DFT-r2SCAN run on Ge impurity at the Σ5 (210)[001] symmetric tilt grain boundary in face-centered cubic Cu, 1 solute atom per 0.86 nm² (remark: only its sign was checked against measurements) finished: ΔW_sep per solute atom (Rice-Wang), solute at the most stable site of either fracture surface, negative for embrittlement = -0.57 eV, solute-induced change in work of separation, with the solute at its most stable site on either fracture surface = -0.11 J m⁻²
DFT-r2SCAN run on Mo at the (21-31) twin boundary in hcp Ru, one solute atom per 0.93 nm² (remark: only its sign was checked against measurements; the host has moments that may be an artifact) finished: Δ(2γ_int) per solute atom in the Rice-Wang model, solute in the as-cleaved position (negative = embrittling) = 0.22 eV, ΔW_sep (solute at its as-cleaved surface site) = 0.04 J m⁻²
DFT-PBEsol run on Mn at the Σ19 (116)[1-10] STGB in bcc Mo, 1 solute atom per 0.61 nm² (remark: only its sign in r2SCAN was checked against measurements) finished: ΔW_sep per solute atom (Rice-Wang), solute at the most stable site of either fracture surface, negative for embrittlement = 0.52 eV